Calculated properties

1. gaseous Mo(NtBu)Me, name: (tert-butylimido)(methyl)molybdenum: B2GP-PLYP-D3(BJ)//ωB97X-D3(BJ) (remark: not checked against measurements; spin-contaminated) IE_v 7.33 eV, IE_ad 6.28 eV, electron affinity (vertical) 0.74 eV, adiabatic electron affinity 0.86 eV, negative-ion vertical detachment energy 0.87 eV